1. P63/mmc TaS2(0001) on P-3m1 Ta2C(01-11): r2SCAN+rVV10 interface separation energy 2.12 J/m^2, shortest distance across the interface 2.45 Å, contact potential difference 1.61 eV
2. Fm-3m LiBr(100) on I4/mmm Bi2O2Se(101): r2SCAN+rVV10 with HSE06 band edges valence band offset (LiBr relative to Bi$_{2}$O$_{2}$Se) -1.62 eV, conduction band offset (LiBr relative to Bi$_{2}$O$_{2}$Se) 3.56 eV